According to GGA-PBEsol, Mn₃ZnB₄(013) (Pmmm) has a work function of 5.00 eV.
According to r²SCAN, Pt₄CuB₂(0001) (P3̄m1) has a work function of 5.26 eV.
At the r²SCAN level, the (1-10) surface of Cu2Te2Se (P-1) shows a work function of 4.92 eV.
At the r²SCAN level, the (100) surface of WIr (P4/mmm) shows a work function of 4.51 eV.
At the r²SCAN level, the (11-22) surface of Ti5Si3 (P63/mcm) shows a work function of 3.91 eV. In experiments on Ti5Si3 (P63/mcm), the work function is 3.71 eV.
According to r²SCAN, the (0001) surface of K2Br (P63/mmc) has a work function of 2.87 eV.
At the r²SCAN level, Nb₄W₄CuHg(001) (C2/m) shows a work function of 4.37 eV.
According to r²SCAN, the (041) surface of LaNi4Si (Cmmm) (no spin) has a work function of 3.60 eV.
According to r²SCAN, the (111) surface of Mo3Ru (Pm-3n) has a work function of 4.16 eV.
At the r²SCAN level, AlNb₄N₅(101̄0) (P6₃/mmc) shows a work function of 4.41 eV.
At the r²SCAN level, the (114) surface of LaCuSb2 (I4/mmm) shows a work function of 4.14 eV.
At the r2SCAN+rVV10 level, RaPt₂(0001) (P6/mmm) shows a work function of 1.71 eV.
At the r²SCAN level, the (021) surface of Nb5Ge3B (Pnma) shows a work function of 4.25 eV.
At the r²SCAN level, Cr₂GeO₆(110) (P4₂/mnm) shows a work function of 6.49 eV.
At the r²SCAN level, CaGa₄(112) (I4/mmm) shows a work function of 3.94 eV.
According to r²SCAN, HfNiAl(103) (Imma) (spin-paired calculation) has a work function of 4.18 eV.
According to r²SCAN, PtAg₃(112) (I4/mmm) has a work function of 4.73 eV.
At the r2SCAN+rVV10 level, the (11-22) surface of Nb5Ge3C (P63/mcm) shows a work function of 4.32 eV.
At the r²SCAN level, the (100) surface of Ti4N3 (I4/mmm) shows a work function of 2.96 eV.
At the r²SCAN level, Pt₄Si(114) (I4₁/amd) shows a work function of 5.30 eV.
At the r²SCAN level, ordered IrGe₀.₅Si₀.₅(201̄) (P2₁/c) shows a work function of 4.89 eV.
At the r²SCAN level, the (310) surface of CuAg3Zn2 (C2/m) shows a work function of 4.62 eV.
According to r²SCAN, Hf₅Ge₃Si(112̄2) (P6₃/mcm) has a work function of 4.13 eV.
At the r²SCAN level, Mg₃InN(111) (Pm3̄m) shows a work function of 4.13 eV.